crystal; space group; system; functional; isotropic hyperfine parameter a for ¹¹B [MHz]; axial part b of the boron-11 hyperfine tensor (where A∥ = a + 2b) [MHz]; boron-11 quadrupole coupling constant (QCC) [MHz]; spin density integrated over the atom's Voronoi cell [electrons]
h-BN; P63/mmc; Mg on B's site, at the measured lattice, charge 0, spin 1/2, about C1 symmetry, nucleus: B with 3 N at 1.43 to 1.45 Å, 1.43 Å from the atom with the most spin; DD-PBE0 on HSE06 geometries; -11.8; 5.16; 3.63; 0.007